Calculated properties

We ran r2SCAN + harmonic transition-state theory on H interstitial migration in Ru [P63/mmc] (no tunneling, in the slowest direction, within the (001) plane) (remark: this method missed its lab check on activation energies) and found that its base-10 logarithm of the diffusivity D (m²/s) at 100 °C is -16.0, its base-10 logarithm of the diffusivity D (m²/s) at 400 °C is -11.5, its base-10 logarithm of the diffusivity D (m²/s) at 800 °C is -9.5, its Arrhenius activation energy E_a of diffusion at 400 °C is 0.74 eV and its log₁₀ of the diffusivity prefactor in m²/s at 400 °C is -6.0.